[RPBE] Ag diffusion in bulk bcc Mo (remark: the same calculation in r2SCAN missed its lab check): ΔE_sub of Ag relative to the most stable Ag state there = 0.00 eV, energy of substitutional Ag paired with an Mo-site vacancy, relative to the lowest-energy Ag state there = 2.28 eV